First-principles data

compound	system	method	remark	work function of the bare surface [eV]
unfunctionalized RuAl(110)	ordered monolayer of the carboxylic acid C3H6O2 (R-COOH → RCOO* + ½ H2, R = ethyl), coverage 5.32 molecules nm⁻², 2 per surface cell	optB88-vdW on rev-vdW-DF2 geometries	not checked against measurements; r2SCAN+rVV10's magnetism here may be an artefact; noisy by about 0.05 eV	4.92
bare Co(0001)	ordered monolayer of the carboxylic acid C19H38O2 (R-COOH → RCOO* + ½ H2, R = octadecyl), 5.44 molecules per nm², 2 per cell	optB88-vdW on rev-vdW-DF2 geometries	not checked against measurements; noisy by about 0.05 eV	5.24